Calculated properties

Calculations on Zn substituting for Li in CsLiCN2 in P2/c with DD-RSH-CAM yield a (-/+) thermodynamic transition level above the valence band edge of 4.18 eV and a (-/+) thermodynamic transition level below the conduction band edge of 1.27 eV.
With DFT (r2SCAN), we obtain for a neutral Ba-site vacancy in Ba2Cu2P2Te2O13 in C2/c (barium-rich environment) a ΔE_f of 10.01 eV.
With hybrid DFT (HSE06), we obtain for Ca substituting for Ga paired with Al substituting for Ga in alpha-gallium mononitride an E_bind (Fermi level at the valence band maximum, energy cost of separating the pair) of 0.07 eV, an E_bind (Fermi level in the middle of the gap, energy cost of separating the pair) of 0.05 eV, an E_bind (Fermi level at the conduction band minimum, energy cost of separating the pair) of 0.05 eV and an E_bind (neutral defects, energy cost of separating the pair) of 0.05 eV.
With DD-RSH-CAM, we obtain for Se vacancy in 2H-MoSe2 in P63/mmc a (-/0) thermodynamic transition level above the valence band edge of 0.76 eV and a (-/0) thermodynamic transition level below the conduction band edge of 0.62 eV.
With DFT (r2SCAN), we obtain for a (100)-oriented surface of praseodymium yttrium sulfide (PrY3S6) in P2_1/m (terminated by S over Y and, on the other side, terminated by S over Y and S) a mean E_surf of 0.82 J m⁻² and a mean direction-averaged surface stress (tensile positive) of 0.1 N/m.
With r2SCAN+rVV10, we obtain for Tl2SnIBrCl2 in I4mm a calculated E_g (direct) of 1.50 eV and a calculated electronic band gap E_g with SOC included of 1.22 eV.
Calculations on titanium tin oxide (TiSnO4) in Cmmm with DFT (r2SCAN) yield a calculated energy gap of 2.21 eV.
Calculations on the random-alloy phase of CdSe0.114S0.886 in P6_3mc with r2SCAN+rVV10 yield a heat of formation of -0.78 eV atom⁻¹.
With r2SCAN with HSE06 band edges, we obtain for N on O's site in CsTa3O6(SeO3)2 in P-3m1 (site 6i at 0.49 0.51 0.82) (remark: further charges may be stable) a PL FWHM (300 K, electron capture, initial charge 0) of 0.71 eV.
Calculations on discandium trisulfide in P-3m1 with r2SCAN+rVV10 yield a calculated monolayer band gap of 2.36 eV and a calculated minimum vertical band gap of the free-standing layer of 2.76 eV.
Calculations on cadmium zinc selenide (CdZn3Se4) in P-4m2 with r2SCAN+rVV10 yield a ΔE_hull of 10 meV per atom, an energy of cohesion of 2.94 eV atom⁻¹ and a density of 5.44 g/cm³.
With r2SCAN with HSE06 band edges, we obtain for interstitial Hf in Ruddlesden-Popper Sr2HfO4 (at the defect's most favorable μ limit) (remark: further charges may be stable; The perfect crystal gains by a distortion that a defect or a carrier set off in another calculation, so it is probably unstable at 0 K, and these numbers are for the undistorted form) a formation energy ΔE_f with the Fermi level at the center of the bandgap of -0.80 eV.
With r2SCAN+rVV10, we obtain for LuScS2Cl2 in Pmm2 a heat of formation of -2.40 eV atom⁻¹.
Calculations on a neutral Se-site vacancy in Y(SeO3)F in P2_1/m (selenium-rich environment) with DFT (r2SCAN) yield a variation of the total magnetic moment of 0.0 μ_B.
Calculations on a Bi-site vacancy in bismuth indium sulfide (Bi3In4S10) in P-1 (lattice site 2i, frac. coords [0.08, 0.25, 0.12]) with r2SCAN with HSE06 band edges (remark: further charges may be stable) yield a (+/3+) thermodynamic transition level above the valence band edge of 0.38 eV, a (+/3+) thermodynamic transition level below the conduction band edge of 1.20 eV, a (-/+) thermodynamic transition level above the valence band edge of 0.59 eV and a (-/+) thermodynamic transition level below the conduction band edge of 0.99 eV.
With DFT (r2SCAN), we obtain for the (110) surface of Gd2HfO5 in Cmcm (ending in 3 O over Hf) a γ_surf of 0.83 J m⁻².
With DD-RSH-CAM, we obtain for C on As's site in Sr4SbAsO in I4mm a (+/2+) thermodynamic transition level above the valence band edge of 0.37 eV, a (+/2+) thermodynamic transition level below the conduction band edge of 1.58 eV, a (0/+) thermodynamic transition level above the valence band edge of 0.86 eV, a (0/+) thermodynamic transition level below the conduction band edge of 1.09 eV, a (-/0) thermodynamic transition level above the valence band edge of 1.26 eV and a (-/0) thermodynamic transition level below the conduction band edge of 0.69 eV.
With r2SCAN+U, we obtain for the (31-1) surface of Rb2LiVCl6 in C2/m (ending in 2 Cl over Rb2LiVCl2, from the bulk band edges) an electron affinity χ of 5.28 eV.
With DFT (r2SCAN), we obtain for a (111)-oriented surface of Sr2CaSn5 intermetallic in Cmcm (terminated by Ca over Sr) a γ_surf of 0.49 J m⁻².
Calculations on the C18H10N4O4Zn(01-1) surface in P-1 (terminated by H (out of OH) over H (out of ZnCH), C, C, H, half a plane of C, N, ZnC (out of ZnCH), C, O (out of OH) and N) with r2SCAN+rVV10 yield a shift of the outer H atoms toward the vacuum, relative to the slab midplane of -0.06 Å.
With DFT (r2SCAN), we obtain for the (100) surface of UAs2 in P4/nmm (ending in UAs2 over UAs2) a work function of 4.15 eV.
Calculations on La substituting for Ca in Sr6CaZr(BO3)6 in R-3 with r2SCAN with HSE06 band edges (remark: further charges may be stable) yield a free-to-bound emission linewidth at 300 K (hole capture in charge state 0) of 0.78 eV.
With r2SCAN+rVV10 with HSE06 band edges, we obtain for an In-site vacancy in Rb6InP3S14 in C2/c a (-/0) thermodynamic transition level above the valence band edge of 1.40 eV and a (-/0) thermodynamic transition level below the conduction band edge of 1.66 eV.
With r2SCAN+rVV10 with HSE06 band edges, we obtain for a Se-on-Zn antisite defect in mercury zinc selenide (HgZnSe2) in I-42d (at the defect's most favorable μ limit) (remark: further charges may be stable) an energy of formation for net charge +2 with the electron chemical potential at the VBM of 0.90 eV, an energy of formation for net charge +1 with the electron chemical potential at the VBM of 1.12 eV and an energy of formation for net charge 0 with the electron chemical potential at the VBM of 1.53 eV.
With r2SCAN+rVV10, we obtain for the C18H28Cl4N4O10S2Zn(100) surface in P-1 (terminated by H over H (out of CH2), half a plane of H, C, CH (out of CH2) and H, from the bulk band edges) an ionisation energy of 5.75 eV.
With DFT (r2SCAN), we obtain for the Sc8CN3(0001) surface in R-3m (terminated by 4 Sc over CN3) a work function of 4.41 eV.
With DFT (r2SCAN), we obtain for Co migration by the interstitial mechanism in SiC in F-43m (3C, charge +1, unpaired electrons: 2) a 3D migration barrier of 2.24 eV.
Calculations on the NbS2Cl2(001) surface in C2/m (terminated by S over 2 Cl, S and 2 Nb) with r2SCAN+rVV10 yield a calculated E_g,surf of 1.64 eV.
Calculations on Cl on O's site in tetragonal scheelite BiVO4 in I41/a with r2SCAN with HSE06 band edges yield a (0/+) thermodynamic transition level above the valence band edge of 2.23 eV and a (0/+) thermodynamic transition level below the conduction band edge of 1.05 eV.
With r2SCAN+rVV10, we obtain for the (011) surface of SnSO4 in P-1 (ending in Sn over 2 O) a shift of the outer Sn atoms toward the vacuum, relative to the slab midplane of -0.33 Å.
Calculations on Al substituting for Zn in Zn2TeSe in Cm (2a site (0, 0, 0), most favorable growth conditions for the defect) with r2SCAN+rVV10 with HSE06 band edges yield a formation energy ΔE_f with the Fermi level at the center of the bandgap of 0.18 eV.
With r2SCAN+rVV10 with HSE06 band edges, we obtain for Cl substituting for O in praseodymium oxide bromide in P4/nmm (at the defect's most favorable μ limit) (remark: further charges may be stable) an energy of formation for net charge +1 with the electron chemical potential at the VBM of -2.59 eV and an energy of formation for net charge 0 with the electron chemical potential at the VBM of 2.49 eV.